Calculated properties

crystal	symmetry	functional	result
pyrochlore calcium pyrotantalate	-	HSEsol	computed direct gap E_g,dir 3.633 eV
Ge3S2Se	P-3m1	r2SCAN meta-GGA	c44 69.10 GPa; Poisson's ratio from the Hill-averaged bulk and shear moduli 0.192; polycrystalline longitudinal sound velocity 5.244 km/s; polycrystalline transverse sound velocity 3.239 km/s; θ_D from the mean sound velocity 388.8 K